With rSCAN, we obtain for Co₃Si [P6₃/mmc, No. 194] (biaxially strained by +2% in the (101̄0) plane) a density of states within about 0.2 eV of the Fermi level of 0.969 states/eV per atom.